{"compound": "amorphous Al₂O₃ surface bearing 7.2 OH groups per nm²", "system": "reaction [C8H11O2Si]* + Mo(CO)6 → [C8H11O2Si]Mo(CO)5* + CO at a full inhibitor layer of trimethoxy(phenyl)silane (bound by SiPh(OMe)3 + H* → SiC8H11O2* + CH4O; 1.8 per nm²), less one molecule per cell,, lateral cell area: 1.11 nm²", "method": "r2SCAN+rVV10", "remark": "one patch of a glass that a learned potential made; the slab has a lower form", "reacting Mo-O distance at the transition state [Å]": 2.82, "reacting Mo-C distance at the transition state [Å]": 2.81}
{"compound": "Mo (110), bare", "system": "reaction MoO2Cl2 → MoOCl2* + O* at a full inhibitor layer of pyridine (bound by pyridine → C5H4N* + ½ H2; 4.6 per nm²), lateral cell area: 1.54 nm²", "method": "r2SCAN+rVV10", "remark": "other bonds change too; the inhibitors move aside, over an unknown barrier", "reacting Mo-O distance at the transition state (shorter of two) [Å]": 2.11, "reacting Mo-O distance at the transition state (longer of two) [Å]": 2.99}
{"compound": "Pt (111), bare", "system": "reaction [C4H7O]* + MoCl5 → Cl* + [C4H7O]MoCl4* at a full inhibitor layer of butanal (bound by butanal → C4H7O* + ½ H2; 5.4 per nm²), lateral cell area: 1.67 nm²", "method": "r2SCAN+rVV10", "remark": "an unconfirmed saddle; the reference layer relaxed to a lower form", "reacting Mo-O distance at the transition state [Å]": 2.12, "reacting Mo-Cl distance at the transition state [Å]": 3.07, "reacting Cl-Pt distance at the transition state [Å]": 2.38}
{"compound": "bare Ru(0001)", "system": "reaction MoO2Cl2 → MoOCl2* + O* at a full inhibitor layer of butanal (bound by butanal → C4H7O* + ½ H2; 3.8 per nm²), 1.57 nm² cell", "method": "r2SCAN+rVV10", "remark": "an unconfirmed saddle; the inhibitors move aside, over an unknown barrier", "reacting Mo-O distance at the transition state [Å]": 2.56, "reacting Mo-Ru distance at the transition state [Å]": 2.39, "reacting O-Ru distance at the transition state [Å]": 2.08}
{"compound": "bare cubic TaN(100), distorted", "system": "reaction MoO2Cl2 → MoOCl2* + O* at a full inhibitor layer of pyridine (bound by pyridine → C5H4N* + ½ H2; 5.2 per nm²), lateral cell area: 1.54 nm²", "method": "r2SCAN+rVV10", "remark": "the ideal slab's distortion is peculiar to this cell; the reference layer relaxed to a lower form", "reacting Mo-O distance at the transition state [Å]": 2.79, "reacting O-Ta distance at the transition state [Å]": 1.80}
{"compound": "amorphous SiO₂ surface bearing 4.1 OH groups per nm²", "system": "reaction [C7H5O2]* + MoCl5 → Cl* + [C7H5O2]MoCl4 at a full inhibitor layer of benzoic acid (bound by PhCOOH + OH* → C7H5O2* + H2O; 3.4 per nm²), lateral cell area: 1.45 nm²", "method": "r2SCAN+rVV10", "remark": "one patch of a glass that a learned potential made; the slab has a lower form", "reacting Mo-O distance at the transition state [Å]": 2.28, "reacting Cl-Si distance at the transition state [Å]": 2.25, "reacting Mo-Cl distance at the transition state [Å]": 2.51, "reacting O-Si distance at the transition state [Å]": 2.07}
{"compound": "amorphous WO₃ with 4.1 OH/nm² (model of the native oxide on W)", "system": "reaction MoCl5 → MoCl4* + Cl* at a full inhibitor layer of acetic acid (bound by AcOH + OH* → C2H3O2* + H2O; 3.4 per nm²), less one molecule per cell,, lateral cell area: 1.46 nm²", "method": "r2SCAN+rVV10", "remark": "an unconfirmed saddle; one patch of a glass that a learned potential made", "reacting Mo-O distance at the transition state [Å]": 2.07, "reacting Cl-W distance at the transition state [Å]": 2.79, "reacting Mo-Cl distance at the transition state [Å]": 2.45, "reacting O-W distance at the transition state [Å]": 1.79}